First-principles data

formula & functional & result \\
\hline
Ag(100)|MgO|NiO|ZnO at +0.3% strain & our DFT code (PBE) & work function Φ 3.57 eV; E_order 211 meV; work of separation per unit area 0.407 J/m² \\
Pd/Co3/Re5 stack under +0.5% strain & spin-polarised PBEsol & work function Φ 5.04 eV; work of separation of the capping layer 5.80 J/m² \\
Ag(100)|NiO|NiO at +1% strain & our DFT code (r2SCAN) & work function Φ 3.75 eV; E_order 85.5 meV; film stress–thickness product 6.86 N/m; work of separation per unit area 0.944 J/m² \\
Ru/Co3/Re2 heterostructure & Quantum ESPRESSO (ultrasoft) & work function Φ 5.36 eV; work of separation of the capping layer 5.39 J/m² \\
Mo(100)|ZnO|MnO|CaO & VASP (PBE+U) & work function Φ 1.51 eV; E_order 35.7 meV; film stress–thickness product -9.37 N/m; work of separation per unit area 3.09 J/m² \\
Mo(100)|MgO|MnO at +1.5% strain & our DFT code (PBE) & work function Φ 2.76 eV; E_order 48.0 meV; film stress–thickness product 4.81 N/m; work of separation per unit area 2.35 J/m² \\
Pt/Co3/Ag1 at −2.4% strain & spin-polarised PBEsol & work function Φ 4.65 eV \\
2% compressively strained Pd(100)/NiO/NiO/MgO stack & VASP (PBE+U) & work function Φ 3.61 eV; E_order 71.2 meV; work of separation per unit area 0.773 J/m² \\
Mo(100)|CaO|MnO at −1.2% strain & our DFT code (PBE) & work function Φ 3.07 eV; E_order 56.5 meV; film stress–thickness product -8.10 N/m; work of separation per unit area 1.56 J/m² \\
2% compressively strained NiO/MgO/Ag(100) heterostructure & VASP (PBE+U) & work function Φ 3.71 eV; E_order 52.2 meV; work of separation per unit area 0.305 J/m² \\